compound & symmetry & method & result \\
\hline
CoRuP2 & Pmc21, no. 26 & DFT-r2SCAN & heat of formation -0.56 eV atom⁻¹ \\
Ce2Mo3O12 & C2/c, no. 15 & DFT-r2SCAN & bulk modulus B0 60 GPa \\
Cs2Ba4Ag20Au3 & R3m, no. 160 & r²SCAN+rVV10 & calculated energy band gap 0.00 eV \\
Co2Ni2Pt5 & I4/mmm & DFT-r2SCAN & magnetic moment 0.87 μ_B/atom \\
Sc2CoAl3 & P63/mmc, no. 194 & DFT-r2SCAN & bulk modulus B0 109 GPa \\
Be3AlN3 & R3m, no. 160 & DFT-HSE06 & calculated energy band gap 4.92 eV \\
KCrO3F (potassium fluorochromate) & P1, no. 1 & DFT-r2SCAN & heat of formation -2.19 eV atom⁻¹ \\
K3BiO3 & P213 & DFT-r2SCAN & bulk modulus B0 21 GPa \\